DFT results

Pt3Se4 (space group Fd-3m) by HSE06 → theoretical SOC-corrected band gap 0.00 eV